First-principles data

amorphous HfO2 with 6.7 OH per nm², (cyclopentadienyl)tris(dimethylamido)zirconium adsorbed on a full inhibitor layer of aniline (bound by aniline + OH* → C6H6N* + H2O; 4.2 per nm²), 1.19 nm² cell, gas at 10 Pa
functional: transition-state theory on HSE06-D3(BJ)//r2SCAN+rVV10
remark: not checked against measurements; one patch of a glass that a learned potential made; with estimated vibrations
log10 of the equilibrium site occupancy (fraction of sites) by the intact molecule at 250 °C, neglecting reactions: -8.3

bare W(110), reaction Hf(NEtMe)4 → C12H31HfN4* + H* (by C-H scission; Hf(NEtMe)4 = tetrakis(ethylmethylamido)hafnium) at a full inhibitor layer of aniline (bound by aniline → C6H6N* + ½ H2; 2.7 per nm²), less one molecule per cell,, 1.48 nm² cell
functional: r2SCAN+rVV10
remark: not checked against measurements
reaction energy from the separated reactants to the adsorbed products: -1.77 eV

pristine TiN(100), reaction [C4H9S]* + ZrCp(NMe2)3 → NMe2* + [C4H9S]Zr(C5H5)(NMe2)2 (ZrCp(NMe2)3 = (cyclopentadienyl)tris(dimethylamido)zirconium) at a full inhibitor layer of butanethiol (bound by BuSH → C4H9S* + ½ H2; 5.6 per nm²), 1.78 nm² cell, gas at 10 Pa
functional: transition-state theory on r2SCAN+rVV10
remark: not checked against measurements; a structure isn't fully relaxed; from a constrained structure, not a true saddle; the final products' energy is unknown; the reference layer relaxed to a lower form; with estimated vibrations
log10 of the net rate per site in s⁻¹ at 150 °C, ignoring competing reactions: -87.6
log10 of the net rate per site in s⁻¹ at 250 °C, ignoring competing reactions: -72.2
log10 of the net rate per site in s⁻¹ at 350 °C, ignoring competing reactions: -61.7

Ru (0001), bare, reaction Hf(NMe2)4 → Hf(NMe2)3* + NMe2* (Hf(NMe2)4 = tetrakis(dimethylamido)hafnium) at a full inhibitor layer of CF3C2H4SH (bound by CF3C2H4SH → C3H4SF3* + ½ H2; 5.7 per nm²), less one molecule per cell,, 1.57 nm² cell, gas at 10 Pa
functional: transition-state theory on optB88-vdW//r2SCAN+rVV10
remark: not checked against measurements; a surface atom is drawn up, over an unknown barrier; from a constrained structure, not a true saddle; the reference layer relaxed to a lower form; with estimated vibrations
log10 of the rate constant from the adsorbed state in s⁻¹ at 250 °C: -49.8

amorphous SiO2 surface bearing 4.1 OH groups per nm², reaction O-H* + SiHCl3 → O-SiHCl2* + HCl, 1.45 nm² cell, gas at 10 Pa
functional: transition-state theory on optB88-vdW//r2SCAN+rVV10
remark: r2SCAN+rVV10 missed its lab check on sticking probabilities; a lower path may exist; one patch of a glass that a learned potential made; the adsorbed and transition states count from slightly different forms of the surface; the reference surface relaxed to a lower form; the slab has a lower form
Arrhenius activation energy of the surface reaction starting from the adsorbed state at 250 °C: 0.96 eV
log10 of the rate constant from the adsorbed state in s⁻¹ at 250 °C: 1.8